Simulation summary

With band alignment (HSE06, as a correction to r²SCAN+rVV10), we obtain for the (11-20) face of Al5Si4C4N5 (P3m1) a limiting barrier from rutile TiO2 by HSE06 of -3.49 eV, a barrier for holes from rutile TiO2 by HSE06 of -3.49 eV and a barrier for electrons from rutile TiO2 by HSE06 at the most stable face of 1.46 eV.
Calculations on the (010) face of ZnInGa2As3Te (Pmn2_1) with band alignment (HSE06, as a correction to r²SCAN+rVV10) yield a limiting barrier from rutile TiO2 by HSE06 of -3.13 eV, a barrier for holes from rutile TiO2 by HSE06 of -3.13 eV and a barrier for electrons from rutile TiO2 by HSE06 at the most stable face of 0.73 eV.
With band alignment (HSE06, as a correction to r²SCAN+rVV10), we obtain for the (120) face of yttrium oxytungstate (Y2WO6) (P2_12_12_1) (remark: about 0.3 eV less on a face of like energy) a limiting barrier from rutile TiO2 by HSE06 of -0.48 eV and a barrier for holes from rutile TiO2 by HSE06 of -0.48 eV.
Calculations on the (110) surface of CuBC4N4 (P-43m) with band alignment (HSE06, as a correction to r²SCAN+rVV10) yield a limiting barrier from rutile TiO2 by HSE06 of -0.09 eV, a barrier for holes from rutile TiO2 by HSE06 of -0.09 eV and a barrier for electrons from rutile TiO2 by HSE06 at the most stable face of 1.54 eV.
Calculations on the (100) surface of ScPaS4 (C2/m) with band alignment (HSE06, as a correction to r²SCAN+rVV10) yield a limiting barrier from rutile TiO2 by HSE06 of -1.39 eV, a barrier for holes from rutile TiO2 by HSE06 of -1.39 eV and a barrier for electrons from rutile TiO2 by HSE06 at the most stable face of 0.36 eV.